PBEsol run on hexagonal Ca2Cu3Ge [P63/mmc, hexagonal] (remark: without LO-TO splitting) finished: highest phonon wavenumber at q = 0 (without LO–TO splitting) = 225 cm⁻¹
r2SCAN run on trigonal RhCu2 [P-3m1, trigonal] finished: density of states within about 0.2 eV of the Fermi energy = 0.782 states/eV per atom, mean Fermi velocity ⟨vF⟩ = 4.037 10⁵ m/s
MS-B86bl run on monoclinic In4Ga2PAs5 [C2, monoclinic], titanium-for-indium substitution (next to 3 As and 1 P), 1 in 12 finished: net spin magnetic moment per cell = 0.973 Bohr magnetons, maximum site-projected spin moment = 0.808 Bohr magnetons
PBEsol run on tetragonal Fe5Al4Si(110) surface [P4/mmm, tetragonal], 8.0 Å film finished: work function Φ = 4.7 eV
PBEsol run on rhombohedral CuInSi2O6 [R3, rhombohedral], cadmium-for-copper substitution, 1 in 4 finished: substitution energy = 0.3 eV
r²SCAN+D3(BJ)-ATM+SOC run on monoclinic germanium ditelluride [C2/c, monoclinic] finished: density of states within about 0.2 eV of the Fermi energy = 0.045 states/eV per atom
PBEsol run on Mg3CdZn2Te6 [Cm] finished: calculated max. energy gap near EF = 1.405 eV, calculated HOMO-LUMO gap = 1.405 eV
OFR2 run on cubic TaNi4Cu [F-43m, cubic] finished: density of states within about 0.4 eV of the Fermi energy = 0.711 states/eV per atom